First-principles data

Calculations on Al2 As2 Ga1 In3 P4 (Cm) with r2SCAN+D3(BJ) (remark: doubtful: it includes the strain energy of another functional's geometry) yield a ΔH_mix relative to In₃GaAl₂As₆ (Cm) and In₃GaAl₂P₆ (Cm) of -0.136 meV per atom.